A surface Pt atom (bonded to 9 Pt, and to C of the adsorbate; 0.2 Å above the adsorbate-free surface's top heavy atom; one of 2 alike) beside intact adsorbed C2H4 on pristine platinum (111) substrate (θ = 0.94 nm⁻²) was studied in r2SCAN+rVV10, where its shortest Pt–Pt bond length equals 2.73 angstrom, its longest Pt–Pt bond length equals 2.90 angstrom and its substrate–adsorbate bond distance d(Pt–C) equals 2.09 angstrom.